First-principles data

## Au-Al compound AuAl2 [Fm-3m], fixed AuIn2 cell
SCAN results
DOS near EF (about ±0.2 eV): 0.332 states/eV per atom
average vF: 10.92 10⁵ m/s

## CNNb2 [R-3m], under biaxial strain of +2.4% in the (0001) plane
DFT-LDA results
DOS near EF (about ±0.2 eV): 0.443 states/eV per atom
strain energy per atom: 18.75 meV atom⁻¹
mean in-plane stress σ∥ (positive = tensile): 12.03 GPa

## tungsten niobium carbide (WNbC2) [P4/mmm]
GGA-PBE results
DOS near EF (about ±0.2 eV): 0.404 states/eV per atom
average vF: 8.135 10⁵ m/s

## W-Mo compound W2Mo5 [C2/m], -1.5% axial strain in the [001] direction
GGA-PBEsol results
DOS near EF (about ±0.2 eV): 0.564 states/eV per atom
strain energy per atom: 3.860 meV atom⁻¹
stress along the uniaxial loading direction (positive for tension): -5.309 GPa

## Ni-Ag-Zn compound Ni4AgZn5 [P4/mmm], +0.75% axial strain in the [110] direction
DFT-LDA results
DOS near EF (about ±0.2 eV): 0.362 states/eV per atom

## CoGeNiSi [P2_1], under biaxial strain of -3% in the (010) plane
r²SCAN results
DOS near EF (about ±0.2 eV): 0.434 states/eV per atom

## ruthenium niobium nitride (RuNbN2) [Pmm2]
r²SCAN results
DOS near EF (about ±0.2 eV): 0.472 states/eV per atom
average vF: 3.650 10⁵ m/s

## Zr2Fe4SnC [P4/mmm]
GGA-PBE results
remark: doubtful
DOS near EF (about ±0.2 eV): 0.263 states/eV per atom

## LaRu3SbSi [P-6m2], +0.8% axial strain in the [1-100] direction
GGA-PBEsol results
DOS near EF (about ±0.2 eV): 0.812 states/eV per atom
strain energy per atom: 0.530 meV atom⁻¹
stress along the uniaxial loading direction (positive for tension): 1.297 GPa

## Cu3Pd3Sb2 [I-4m2], on the lattice of Pt3Pd3Sb2
GGA-PBEsol results
DOS near EF (about ±0.2 eV): 0.567 states/eV per atom

## W2VN3 [Immm]
rSCAN results
remark: not the ground state
DOS near EF (about ±0.2 eV): 0.495 states/eV per atom
spin polarization ratio near the Fermi energy: 48.17 %
maximum atom-resolved spin moment: 1.885 Bohr magnetons

## Cu2Co2AsSb [P4mm], +1.5% uniaxial strain along [110]
GGA-PBEsol results
DOS near EF (about ±0.2 eV): 0.845 states/eV per atom
spin polarization ratio near the Fermi energy: 4.66 %
maximum atom-resolved spin moment: 0.059 Bohr magnetons

## Co2Ni2Cu [R-3m]
r²SCAN results
DOS near EF (about ±0.2 eV): 0.899 states/eV per atom
spin polarization ratio near the Fermi energy: -70.34 %
maximum atom-resolved spin moment: 1.945 Bohr magnetons

## tungsten rhenium sulfide (WReS4) [P-6m2]
GGA-PBE results
DOS near EF (about ±0.2 eV): 0.513 states/eV per atom
spin polarization ratio near the Fermi energy: 20.46 %
maximum atom-resolved spin moment: 0.427 Bohr magnetons

## Hf3MoN4 [Imm2]
GGA-PBEsol results
DOS near EF (about ±0.2 eV): 0.352 states/eV per atom

## titanium tantalum silicide (TiTaSi2) [P-6m2], under biaxial strain of -1.2% in the (010) plane
GGA-PBEsol results
DOS near EF (about ±0.2 eV): 0.480 states/eV per atom
average vF: 5.824 10⁵ m/s

## Ni-Ag-Cu-Al compound Ni2AgCuAl2 [Amm2], under biaxial strain of +3.6% in the (001) plane
AM05 results
DOS near EF (about ±0.2 eV): 0.408 states/eV per atom
strain energy per atom: 32.17 meV atom⁻¹
mean in-plane stress σ∥ (positive = tensile): 8.491 GPa

## Li-Rh compound LiRh [P-6m2], fixed LiPt cell
r²SCAN results
DOS near EF (about ±0.2 eV): 0.931 states/eV per atom

## Re3Mn3In2C2 [P-4m2], -4.5% biaxial strain in the (001) plane, other dimensions held
GGA-PBEsol results
remark: not the ground state
DOS near EF (about ±0.2 eV): 0.856 states/eV per atom
spin polarization ratio near the Fermi energy: -0.09 %
maximum atom-resolved spin moment: 1.525 Bohr magnetons
strain energy per atom: 110.7 meV atom⁻¹
mean in-plane stress σ∥ (positive = tensile): -33.84 GPa

## Nb-Mo compound NbMo2 [P-3m1]
GGA-PBE results
DOS near EF (about ±0.2 eV): 0.559 states/eV per atom

## Ag-Ni-Al compound AgNiAl3 [P3m1]
GGA-PBEsol results
DOS near EF (about ±0.2 eV): 0.197 states/eV per atom

## EuGe2-type BaSi2, -4.5% biaxial strain in (0001), no Poisson relaxation
revPBE results
DOS near EF (about ±0.2 eV): 0.303 states/eV per atom
average vF: 5.717 10⁵ m/s
strain energy per atom: 51.05 meV atom⁻¹
mean in-plane stress σ∥ (positive = tensile): -7.759 GPa

## SeTeZr [R3m], fixed MoSeTe cell
WC results
DOS near EF (about ±0.2 eV): 0.840 states/eV per atom
average vF: 3.244 10⁵ m/s

## Co-Al compound CoAl [P6_3/mmc]
DFT-LDA results
DOS near EF (about ±0.2 eV): 1.003 states/eV per atom
average vF: 3.067 10⁵ m/s
spin polarization ratio near the Fermi energy: -13.65 %
maximum atom-resolved spin moment: 0.390 Bohr magnetons